## YPO4 (space group P21/c)
r²SCAN results
ρ_calc: 4.49 g cm⁻³
E_compound − E_competing phases: 37 meV atom⁻¹
cohesive energy (E_coh): 6.39 eV per atom
lab value: YPO4 (xenotime, I41/amd): density 4.307 g/cm³ (298 K)

## CaGeO₅Zr (space group P1̄)
r²SCAN results
ρ_calc: 4.43 g cm⁻³
E_compound − E_competing phases: 10 meV atom⁻¹
cohesive energy (E_coh): 6.21 eV per atom

## 1T-Se₂Zr
r2SCAN+D4 results
ρ_calc: 5.29 g cm⁻³
E_compound − E_competing phases: -134 meV atom⁻¹
lab value: density 5.47 g/cm³

## Sc3Mg3Pt2 (space group P-62m)
r²SCAN results
ρ_calc: 6.08 g cm⁻³
E_compound − E_competing phases: 25 meV atom⁻¹
cohesive energy (E_coh): 4.30 eV per atom
electronic density of states at the Fermi level N(E_F): 0.64 per eV per atom

## DyPd2Si2 (space group I4/mmm)
r²SCAN results
ρ_calc: 8.48 g cm⁻³
E_compound − E_competing phases: -68 meV atom⁻¹
electronic density of states at the Fermi level N(E_F): 0.42 per eV per atom

## Ge₃Sr (space group I4/mmm)
r2SCAN+rVV10 results
ρ_calc: 5.66 g cm⁻³
E_compound − E_competing phases: 128 meV atom⁻¹
cohesive energy (E_coh): 3.85 eV per atom
electronic density of states at the Fermi level N(E_F): 0.37 per eV per atom

## C₂Y₃ (space group P3̄m1)
r²SCAN results
ρ_calc: 4.54 g cm⁻³
E_compound − E_competing phases: 11 meV atom⁻¹
cohesive energy (E_coh): 5.95 eV per atom
electronic density of states at the Fermi level N(E_F): 0.33 per eV per atom

## KS2O3 (space group Cc)
r2SCAN+rVV10 results
ρ_calc: 2.39 g cm⁻³
E_compound − E_competing phases: 44 meV atom⁻¹
cohesive energy (E_coh): 4.10 eV per atom
lab value: density 2.296 g/cm³

## La2GaSe (space group Cmcm)
r²SCAN results
ρ_calc: 6.17 g cm⁻³
E_compound − E_competing phases: 30 meV atom⁻¹
cohesive energy (E_coh): 4.78 eV per atom
electronic density of states at the Fermi level N(E_F): 0.55 per eV per atom

## GdPd2Si2 (space group I4/mmm)
r²SCAN results
ρ_calc: 8.25 g cm⁻³
E_compound − E_competing phases: -79 meV atom⁻¹
cohesive energy (E_coh): 5.27 eV per atom
electronic density of states at the Fermi level N(E_F): 0.43 per eV per atom

## Ge₃Te₄ (space group R3̄m)
rev-vdW-DF2 results
ρ_calc: 6.24 g cm⁻³
E_compound − E_competing phases: 36 meV atom⁻¹
electronic density of states at the Fermi level N(E_F): 0.62 per eV per atom

## dolomite-type B₂O₆SnSr (space group R3̄)
r2SCAN+rVV10 results
ρ_calc: 4.56 g cm⁻³
E_compound − E_competing phases: -5 meV atom⁻¹
cohesive energy (E_coh): 6.19 eV per atom

## TmPd6Bi (space group P4/mmm)
r²SCAN results
ρ_calc: 12.45 g cm⁻³
E_compound − E_competing phases: -1 meV atom⁻¹
electronic density of states at the Fermi level N(E_F): 0.22 per eV per atom

## LiP₂Se₆V (space group C2)
r2SCAN+rVV10 results
ρ_calc: 4.33 g cm⁻³
E_compound − E_competing phases: -22 meV atom⁻¹
cohesive energy (E_coh): 3.58 eV per atom

## IrO₆Sc₂ (space group P321)
r²SCAN results
ρ_calc: 5.97 g cm⁻³
E_compound − E_competing phases: 23 meV atom⁻¹
cohesive energy (E_coh): 6.00 eV per atom

## Fe₂Ga₂S₅ (space group P3̄m1)
r2SCAN+rVV10 results
ρ_calc: 4.02 g cm⁻³
E_compound − E_competing phases: 51 meV atom⁻¹
cohesive energy (E_coh): 4.13 eV per atom